Calculated properties

| crystal | space group | case | theory | remark | result |
|---|---|---|---|---|---|
| Fe1 Mn1 Ni1 | No. 156 | under uniaxial strain of -0.75% in the [0001] direction | DFT (PBEsol) | - | lattice parameter a 2.431 angstrom; c 5.934 angstrom; theoretical density 9.270 g/cm3; mean nearest-neighbour distance 2.364 angstrom; d_min(Ni–first shell) 2.431 angstrom; first-shell Ni bond distance (max.) 2.474 angstrom |
| Mo2 O11 V2 | No. 166 | under uniaxial strain of -1.5% in the [0001] direction | PBE+D3(BJ) | doubtful | harmonic average of the effective mass of holes over crystal directions 2.120 m_0 |